DFT results

- Ba5Mo2N7 in #2: r2SCAN meta-GGA elastic stiffness constant C24 -0.5 GPa, elastic stiffness constant C25 6.6 GPa, elastic stiffness constant C26 -6.1 GPa, elastic stiffness constant C34 7.2 GPa, elastic stiffness constant C35 5.7 GPa, elastic stiffness constant C36 -2.1 GPa
- TaVRh6 in P4/mmm: r2SCAN meta-GGA elastic stiffness constant C11 528 GPa, elastic stiffness constant C12 121 GPa, elastic stiffness constant C13 203 GPa, elastic stiffness constant C33 441 GPa, elastic stiffness constant C44 205 GPa, elastic stiffness constant C66 122 GPa
- Ti5NiGa4 in P4/mmm: r2SCAN meta-GGA elastic stiffness constant C11 217 GPa, elastic stiffness constant C12 77.2 GPa, elastic stiffness constant C13 101 GPa, elastic stiffness constant C33 186 GPa, elastic stiffness constant C44 106 GPa, elastic stiffness constant C66 59.2 GPa
- SrPtIn2 in #63: r2SCAN meta-GGA elastic stiffness constant C11 118 GPa, elastic stiffness constant C12 42.9 GPa, elastic stiffness constant C13 62.5 GPa, elastic stiffness constant C22 73.0 GPa, elastic stiffness constant C23 33.1 GPa, elastic stiffness constant C33 97.0 GPa
- Y2GaP in #63: r2SCAN meta-GGA elastic stiffness constant C11 124 GPa, elastic stiffness constant C12 54.7 GPa, elastic stiffness constant C13 55.3 GPa, elastic stiffness constant C22 143 GPa, elastic stiffness constant C23 35.7 GPa, elastic stiffness constant C33 151 GPa
- MgIn2S4 in #2: r2SCAN+rVV10 elastic stiffness constant C45 0.0 GPa, elastic stiffness constant C46 -3.4 GPa, elastic stiffness constant C56 0.0 GPa
- NiMn2(PO4)3 in #5: r2SCAN+U (remark: elastically unstable) elastic stiffness constant C46 43.8 GPa
- 3R-AgRhO2: r2SCAN meta-GGA elastic stiffness constant C11 234 GPa, elastic stiffness constant C12 99.9 GPa, elastic stiffness constant C13 125 GPa, elastic stiffness constant C33 343 GPa, elastic stiffness constant C44 15.1 GPa, elastic stiffness constant C14 -4.0 GPa
- Nb4Rh3Ir in #47: r2SCAN meta-GGA elastic stiffness constant C44 113 GPa, elastic stiffness constant C55 32.3 GPa, elastic stiffness constant C66 116 GPa
- Pd6Au5Zn in #65: r2SCAN meta-GGA elastic stiffness constant C44 90.3 GPa, elastic stiffness constant C55 88.3 GPa, elastic stiffness constant C66 7.7 GPa
- KBi2CuS4 in #36: r2SCAN meta-GGA elastic stiffness constant C11 98.1 GPa, elastic stiffness constant C12 24.6 GPa, elastic stiffness constant C13 12.7 GPa, elastic stiffness constant C22 48.4 GPa, elastic stiffness constant C23 14.7 GPa, elastic stiffness constant C33 40.3 GPa
- SrZnOSe in #62: r2SCAN meta-GGA elastic stiffness constant C11 146 GPa, elastic stiffness constant C12 23.3 GPa, elastic stiffness constant C13 34.0 GPa, elastic stiffness constant C22 111 GPa, elastic stiffness constant C23 53.2 GPa, elastic stiffness constant C33 82.6 GPa
- Rh6PtGa in #12: r2SCAN meta-GGA elastic stiffness constant C11 409 GPa, elastic stiffness constant C12 208 GPa, elastic stiffness constant C13 164 GPa, elastic stiffness constant C22 374 GPa, elastic stiffness constant C23 199 GPa, elastic stiffness constant C33 422 GPa
- CuAs2Te in #12: r2SCAN meta-GGA elastic stiffness constant C46 -7.5 GPa
- RbZn(HSeO3)2Cl in #13: r2SCAN meta-GGA elastic stiffness constant C11 45.2 GPa, elastic stiffness constant C12 16.0 GPa, elastic stiffness constant C13 20.4 GPa, elastic stiffness constant C22 28.2 GPa, elastic stiffness constant C23 18.4 GPa, elastic stiffness constant C33 87.3 GPa
- ScNi4Cu2 in #139: r2SCAN meta-GGA elastic stiffness constant C11 222 GPa, elastic stiffness constant C12 163 GPa, elastic stiffness constant C13 120 GPa, elastic stiffness constant C33 279 GPa, elastic stiffness constant C44 52.5 GPa, elastic stiffness constant C66 78.6 GPa